According to PBEsol+SOC, Sc2Cu3Ga (R-3m) has a density of states within about 0.2 eV of the Fermi energy of 0.702 states/eV per atom.
At the PBEsol level, TaCuSn (P63/mmc) shows a density of states within about 0.2 eV of the Fermi energy of 0.810 states/eV per atom.
At the HSE06 level, ordered W0.5Mo2.5Pt (P-4m2) (remark: doubtful) shows a density of states within about 0.2 eV of the Fermi energy of 0.703 states/eV per atom.
At the r2SCAN+rVV10 level, FePt2Ni (P4/mmm) ([001] axis strained uniaxially by -0.75%) shows a density of states within about 0.2 eV of the Fermi energy of 0.597 states/eV per atom, a Fermi-surface average of v_F of 4.280 10⁵ m/s, a degree of spin polarisation around E_F of -55.28 % and a maximum site-projected spin moment of 3.442 μ_B.
At the r²SCAN level, tantalum digermanide (P6222) (+0.75% shear deformation between [0001] and [1-100]) shows a density of states within about 0.2 eV of the Fermi energy of 0.347 states/eV per atom, an E_strain of 0.311 meV/atom and a shear stress component of 0.832 GPa.
According to LDA, HfTi3Ga2N2 (P3m1) has a density of states within about 0.2 eV of the Fermi energy of 0.397 states/eV per atom.
At the LDA level, TiNbAl (P63/mmc) (+1.2% shear deformation between [11-20] and [1-100]) shows a density of states within about 0.2 eV of the Fermi energy of 0.481 states/eV per atom.
At the PBEsol level, Cd5Al3 (P4/mmm) (at the lattice parameters of Ag5Al3) shows a density of states within about 0.2 eV of the Fermi energy of 0.379 states/eV per atom.
At the mBEEF level, MgHfZnGa (Pmmm) (ε_biax = +2.25% in the (010) plane) shows a density of states within about 0.2 eV of the Fermi energy of 0.340 states/eV per atom, a Fermi-surface average of v_F of 6.338 10⁵ m/s, an E_strain of 9.646 meV/atom and a mean in-plane stress (negative in compression) of 3.508 GPa.
According to LDA, MoSi2C3 (Imm2) has a density of states within about 0.2 eV of the Fermi energy of 0.438 states/eV per atom.
According to PBEsol, VTiCN (R3m) has a density of states within about 0.2 eV of the Fermi energy of 0.409 states/eV per atom and a Fermi-surface average of v_F of 4.414 10⁵ m/s.
According to r²SCAN, TaTiSn2C4 (P3m1) has a density of states within about 0.2 eV of the Fermi energy of 0.207 states/eV per atom.